compound & space group & system & method & remark & energy of formation [eV per atom] \\
\hline
perovskite RuCaO$_{3}$ & - & - & r2SCAN meta-GGA & - & -2.08 \\
tetragonal Ru$_{2}$ThSi$_{2}$ & I4/mmm & - & r2SCAN meta-GGA & - & -0.99 \\
Sc$_{2}$Te$_{1.875}$S$_{1.125}$ & Fddd & disordered solid solution & r2SCAN+rVV10 & - & -1.69 \\
rhombohedral CuSr & R$\bar{3}$m & - & r2SCAN+rVV10 & - & -0.05 \\
LaNi$_{0.5}$Fe$_{0.5}$O$_{3}$ & R$\bar{3}$c & disordered solid solution & r2SCAN+U & The cell didn't keep the structure that is given, since the atoms of one kind of site moved 0.15 Å together, so its values are those of a distorted form; One of its two starts of the spins gave no result, and may have been far lower, so its energies are only upper limits & -2.65 \\
triclinic ordered In$_{0.25}$Ga$_{1.75}$O$_{3}$ & P$\bar{1}$ & - & r2SCAN meta-GGA & - & -2.05 \\
Sr$_{2}$Mg$_{0.5}$Ca$_{0.5}$WO$_{6}$ & I4/m & disordered solid solution & r2SCAN meta-GGA & The cell didn't keep the structure that is given, since the atoms of one kind of site moved 0.32 Å together, so its values are those of a distorted form & -3.02 \\
(Nb$_{0.9375}$Fe$_{0.0625}$)$_{2}$O$_{5}$ & C2/c & disordered solid solution & r2SCAN meta-GGA & - & -2.76 \\